Calculated properties

With r²SCAN+U, we obtain for FeYbTeO₆ in P3̄1c, #163 a minimum Te–O interatomic distance of 1.93 angstrom, a minimum Fe–O interatomic distance of 2.02 angstrom and a minimum Yb–O interatomic distance of 2.27 angstrom.
Calculations on CeRb₂I₄Cl₂ in C2/m, #12 with r²SCAN+rVV10 yield a minimum Ce–Cl interatomic distance of 2.59 angstrom, a minimum Ce–I interatomic distance of 3.02 angstrom and a minimum Rb–Cl interatomic distance of 3.33 angstrom.
With DFT-r2SCAN, we obtain for Bi₆Rh₇Ca₄ in Im3̄m, #229 a minimum Rh–Bi interatomic distance of 2.77 angstrom and a minimum Ca–Rh interatomic distance of 3.16 angstrom.
With DFT-r2SCAN, we obtain for Ga₂Ir₂FeTi₂Mg in P4̄m2, #115 a minimum Ti–Fe interatomic distance of 2.60 angstrom, a minimum Ti–Ir interatomic distance of 2.60 angstrom, a minimum Fe–Ga interatomic distance of 2.62 angstrom, a minimum Ir–Ga interatomic distance of 2.62 angstrom and a minimum Mg–Ga interatomic distance of 2.69 angstrom.